DFT results

We ran DFT (r2SCAN) on a Ga atom (bonded to 4 O; 2.95 Å from the defect) at an O vacancy holding one H (charge +1; as H on metal; the missing O was bonded to 1 In, 2 Ga and 1 Zn; nearest metals Ga at 1.9 Å, Ga at 2.2 Å, In at 2.3 Å, Zn at 2.5 Å and Ga at 3.0 Å) in low-density a-InGaZnO4 (ρ = 4.75 g/cm³) (remark: such values missed their lab check; a learned potential made the glass) and found that its quadrupole coupling C_Q of ⁷¹Ga is -14.2 MHz and its field-gradient asymmetry η is 0.63.